DFT results

Formula & Space group & Case & Method & Remark & Harmonic mean of the directional hole effective masses [m_e] \\
\hline
Re2AlGaSi2 & P21/m & SL with (m, n) = (2, 2) & r²SCAN-L & doubtful & 0.255 \\